Computed values

MgCdZn$_{2}$S$_{4}$ (magnesium cadmium zinc sulfide) (space group Cm), ε$_{biax}$ = +1.6% in the (001) plane by LDA → calculated minimum direct band gap 1.654 eV